Simulation summary

| formula | space group | case | functional | result |
|---|---|---|---|---|
| wurtzite AlAs | P63mc | +3% biaxial strain in the (0001) plane, other dimensions held | GFN1-xTB (tight binding) | lowest q = 0 optical phonon frequency ν$_{opt}$ (minus sign if imaginary) 48.09 cm⁻¹ |
| Ti$_{2}$SrBaO$_{6}$ | P4/mmm | uniaxial strain ε = -0.5% along [001] | PBEsol | mean lateral strain ε$_{lat}$ 0.130 % |